Calculated properties

orthorhombic SrMg2Pt (Cmcm) / PBEsol / elastic Debye temperature: 235.6 K
orthorhombic Rh2NiCuAl4 (Amm2), on the lattice of Co2NiCuAl4 / PBEsol / elastic Debye temperature: 532.5 K
tetragonal MgCu2SiSe4 (I-42m) / PBEsol / elastic Debye temperature: 268.5 K
tetragonal MoCo2Cu (I4/mmm) / PBEsol / elastic Debye temperature: 490.7 K
Ag2AuAl (P4/mmm) / PBEsol / elastic Debye temperature: 222.6 K
SrAsP2 (P-1), on the lattice of BaAsP2 / HSE06 / elastic Debye temperature: 244.6 K
monoclinic SiS2 (C2/m) / PBEsol / elastic Debye temperature: 517.8 K
orthorhombic W2Ru5Al (Amm2), on the lattice of W2Ru5Co / r2SCAN / elastic Debye temperature: 392.6 K